r2SCAN predicts that Ti2Zr [Cmcm, orthorhombic] has a volume-normalized absorption cross section of a small nanosphere in water (400–700 nm) of 12 μm²/μm³ and a volume-normalized absorption cross section of a small nanosphere in water (700–1350 nm) of 4.0 μm²/μm³.